First-principles data

compound, symmetry, case, functional, remark, result
tin lead oxide SnPb3O4, I4mm, "2D form, 2 layers", r²SCAN+rVV10, doubtful, VBM depth below vacuum 3.6 eV
Si4Sn3Ge, Pm, -, PET-OMAD-S (machine-learned potential), -, enthalpy of formation 0.1 eV atom⁻¹
trigonal Te, P3121, "(10-11) surface, 14.8 Å film", revPBE+D3(BJ), -, γ_surf 0.9 J m-2
Mo3S5Se, Cm, "sheet, 1 layer", LDA, -, calculated minimum direct energy gap 1.835 eV
Ruddlesden–Popper Ba3Zr2O7, -, "Cl dopant on an O site (Cl_O) (site 2 of 3), 14.3% Cl", GGA-PBE, -, calculated largest Eg near the Fermi energy 2.894 eV; calculated HOMO-LUMO gap 0.000 eV
scandium niobium boride ScNbB2, Pmn21, "N dopant on a B site (N_B) (site 1 of 2), 1 in 16", GGA-PBE, -, average DOS within approximately ±0.4 eV of the Fermi level 0.508 states/eV per atom
niobium tungsten molybdenum selenide NbW2MoSe8, Pmm2, -, PBE+D3(BJ), -, lattice constant a 3.317 Å; length of lattice vector b 12.64 Å; cell parameter along the c axis 5.747 Å
Au2Cu, P-3m1, "(0001) surface, 13.3 Å film", WC, doubtful: it includes the strain energy of another functional's geometry, γ_surf 0.8 J m-2
indium gallium aluminum nitride InGa2Al3N6, Cm, -, PET-MAD-S 1.6 (machine-learned potential), -, volume 12 Å^3/atom
Pt2GeSi, -, "(100)-oriented film, about 7 Å thick (on the ordered crystal's own axes), with Sn for the outermost Ge", GGA-PBEsol, -, workfunction 4.7 eV
Ti2Ni2GeSi(010), P21/m, 5.5 Å film, LDA, doubtful: it includes the strain energy of another functional's geometry, γ_surf 2.9 J m-2
caesium cadmium bromide(10-10), P63/mmc, 13.7 Å film, TPSS, doubtful: it includes the strain energy of another functional's geometry, γ_surf 0.0 J m-2
alumotantite (aluminium tantalate), -, "(010) slab, 5.6 Å film", r²SCAN, -, calculated Eg 5.1 eV
MgAl2O4, R3m, "N substituting for O (site 2 of 4), 1 in 16", PBE+D4, doubtful: it includes the strain energy of another functional's geometry, energy of substitution 5.8 eV
chromium disilicide, P6422, "neutral Si monovacancy (V_Si), 27-atom cell", LDA, doubtful, total spin magnetic moment of the cell 1.925 Bohr magnetons
In3PAs2(11-20), P3m1, 8.6 Å film, HSE06, -, conduction band minimum below the vacuum level 3.9 eV